DFT results

With r2SCAN+rVV10, we obtain for Cr2S3 (R-3c) a density of 3.93 g/cm³ and a cohesive energy of 4.40 eV/atom. Experimentally, Cr2S3 (phase not stated) has a cohesive energy of 4.05 eV per atom (heats of formation). Experimentally, Cr2S3 (rhombohedral, R-3) has a density of 3.77 g/cm³.